r²SCAN run on monoclinic thallium samarium tungsten oxide (TlSmW2O8) (C2/c, No. 15) finished: root-mean-square displacement of Tl along one axis at 0 K = 0.042 angstrom, root-mean-square displacement of Sm along one axis at 0 K = 0.031 angstrom, root-mean-square displacement of W along one axis at 0 K = 0.028 angstrom, root-mean-square displacement of O along one axis at 0 K = 0.057 angstrom
r²SCAN run on Co8Al (I4/mmm) finished: root-mean-square displacement of Co along one axis at 0 K = 0.039 angstrom, root-mean-square displacement of Al along one axis at 0 K = 0.048 angstrom
r²SCAN run on tetragonal lanthanum arsenate (I41/a, No. 88) finished: root-mean-square displacement of La along one axis at 0 K = 0.033 angstrom, root-mean-square displacement of As along one axis at 0 K = 0.034 angstrom, root-mean-square displacement of O along one axis at 0 K = 0.058 angstrom
r²SCAN run on cubic magnesium tin oxide (Mg6SnO8) (Fm-3m, No. 225) finished: root-mean-square displacement of Mg along one axis at 0 K = 0.050 angstrom, root-mean-square displacement of Sn along one axis at 0 K = 0.029 angstrom, root-mean-square displacement of O along one axis at 0 K = 0.052 angstrom
r²SCAN+U run on tetragonal barium cobalt vanadate (I41/acd, No. 142) finished: root-mean-square displacement of Ba along one axis at 0 K = 0.038 angstrom, root-mean-square displacement of Co along one axis at 0 K = 0.041 angstrom, root-mean-square displacement of V along one axis at 0 K = 0.038 angstrom, root-mean-square displacement of O along one axis at 0 K = 0.059 angstrom
r²SCAN run on orthorhombic magnesium orthoborate (Pnnm, No. 58) finished: root-mean-square displacement of Mg along one axis at 0 K = 0.050 angstrom, root-mean-square displacement of B along one axis at 0 K = 0.051 angstrom, root-mean-square displacement of O along one axis at 0 K = 0.052 angstrom
r²SCAN run on monoclinic ordered Ga0.125Al0.875N (Cm, No. 8) finished: root-mean-square displacement of Ga along one axis at 0 K = 0.034 angstrom, root-mean-square displacement of Al along one axis at 0 K = 0.042 angstrom, root-mean-square displacement of N along one axis at 0 K = 0.048 angstrom
r²SCAN run on orthorhombic magnesium ruthenium hydride (Mg2RuH4) (Cmcm, No. 63) finished: root-mean-square displacement of Mg along one axis at 0 K = 0.057 angstrom, root-mean-square displacement of Ru along one axis at 0 K = 0.034 angstrom, root-mean-square displacement of H along one axis at 0 K = 0.146 angstrom
r²SCAN+rVV10 run on trigonal strontium magnesium antimonide (SrMg5Sb4) (P-3m1, No. 164) finished: root-mean-square displacement of Sr along one axis at 0 K = 0.045 angstrom, root-mean-square displacement of Mg along one axis at 0 K = 0.065 angstrom, root-mean-square displacement of Sb along one axis at 0 K = 0.041 angstrom
r²SCAN run on TiNiSi-type MnCoSi finished: root-mean-square displacement of Mn along one axis at 0 K = 0.042 angstrom, root-mean-square displacement of Co along one axis at 0 K = 0.037 angstrom, root-mean-square displacement of Si along one axis at 0 K = 0.045 angstrom
r²SCAN run on monoclinic Cu2Ge(PO4)2(OH)2·4H2O (P21/c, No. 14) finished: root-mean-square displacement of Cu along one axis at 0 K = 0.044 angstrom, root-mean-square displacement of Ge along one axis at 0 K = 0.036 angstrom, root-mean-square displacement of H along one axis at 0 K = 0.148 angstrom, root-mean-square displacement of P along one axis at 0 K = 0.041 angstrom, root-mean-square displacement of O along one axis at 0 K = 0.064 angstrom
r²SCAN+U run on ZnMnP2O7 (P21/c) finished: root-mean-square displacement of Zn along one axis at 0 K = 0.043 angstrom, root-mean-square displacement of Mn along one axis at 0 K = 0.044 angstrom, root-mean-square displacement of P along one axis at 0 K = 0.039 angstrom, root-mean-square displacement of O along one axis at 0 K = 0.058 angstrom
r²SCAN+rVV10 run on orthorhombic silicon diarsenide (Pbam, No. 55) finished: root-mean-square displacement of Si along one axis at 0 K = 0.050 angstrom, root-mean-square displacement of As along one axis at 0 K = 0.044 angstrom
r²SCAN run on scheelite-type rubidium perrhenate finished: root-mean-square displacement of Rb along one axis at 0 K = 0.053 angstrom, root-mean-square displacement of Re along one axis at 0 K = 0.039 angstrom, root-mean-square displacement of O along one axis at 0 K = 0.073 angstrom
r²SCAN run on orthorhombic gold chromium tin selenide (AuCrSnSe3) (Cmcm, No. 63) finished: root-mean-square displacement of Au along one axis at 0 K = 0.040 angstrom, root-mean-square displacement of Cr along one axis at 0 K = 0.046 angstrom, root-mean-square displacement of Sn along one axis at 0 K = 0.044 angstrom, root-mean-square displacement of Se along one axis at 0 K = 0.043 angstrom
r²SCAN run on cubic gadolinium scandium oxide (Gd3Sc5O12) (Ia-3d, No. 230) finished: root-mean-square displacement of Gd along one axis at 0 K = 0.033 angstrom, root-mean-square displacement of Sc along one axis at 0 K = 0.041 angstrom, root-mean-square displacement of O along one axis at 0 K = 0.058 angstrom